Simulation summary

formula; symmetry; method; result
Pt2GeSi; Pmc2_1, no. 26; r²SCAN; "NN Pt–Si separation 2.39 Å; NN Pt–Ge separation 2.49 Å"
UPb2O5; C2/c, no. 15; r2SCAN shifted to the HSE06 gap; "optical absorption edge at 1 μm⁻¹ (direct transitions only) 3.65 eV; calculated absorption threshold measured from the band-gap energy 0.54 eV; optical absorption edge at 10 μm⁻¹ (direct transitions only) 4.08 eV; direct contribution to the absorption coefficient at 589 nm 0.00 per μm; limiting efficiency of a 0.5-micrometre-thick solar cell based on the direct absorption spectrum 1.5 %"
SnGe2S6; C2/c, no. 15; r2SCAN+rVV10; bulk modulus B 26 GPa
Ba3Pd2Ga9; Immm; r²SCAN; g(EF) 0.38 per eV per atom
Ga6FeY4Ge6; Im-3m, no. 229; r²SCAN; "logarithmic volume derivative of the magnetic moment 1.74; hydrostatic bulk modulus 81.1 GPa"
C22H28N2O2S2; C2, no. 5; r2SCAN+rVV10; elastic constant C46 0.5 GPa
ZnCdTeSe; I2_12_12_1, no. 24; r2SCAN+rVV10; "∂Eg/∂p 48.9 meV/GPa; calculated band-gap deformation potential dE_g/d ln V -2.60 eV; calculated V(∂Eg^dir/∂V) -2.60 eV; hydrostatic bulk modulus 53.1 GPa"
ZnLi4F7; Cm, no. 8; r²SCAN; local magnetic moment on Zn 0.23 μ_B
orthorhombic NbO5P; Pnma, no. 62; r²SCAN; "hole mass along the b-axis 1.1 mₑ; effective hole mass along the crystallographic c axis 5.8 mₑ; hole effective mass along the a axis 16 mₑ"
CoNiCuSe4; Imma, no. 74; r²SCAN; spin-wave bandwidth 318 meV
AlAu4Mn; C2/m, no. 12; r²SCAN; "mean Bader atomic volume of manganese 10.9 Å³; mean Bader atomic volume of gold 20.5 Å³; mean Bader atomic volume of aluminum 6.5 Å³"
CuPt3Zr2Si4; P-4m2, no. 115; r²SCAN; "Cu quadrupolar coupling magnitude 1.08 MHz; highest-frequency Cu NQR line 0.539 MHz"